Task: estimate the rev-vdW-DF2 result for the CF3COOH/cubic TaN(100) adsorption system (bare surface, distorted) (molecularly adsorbed at 0.65 per nm²) (remark: the thin slab distorts; the surface is metastable, as it has a lower form).
Answer: shortest bond from adsorbate O to surface Ta 2.05 Å

Q: What does r²SCAN+rVV10 give for O adatom on clean Ta(110) (adsorbate density 0.81 nm^-2)?
A: The shortest bond from adsorbate O to surface Ta is 2.03 Å.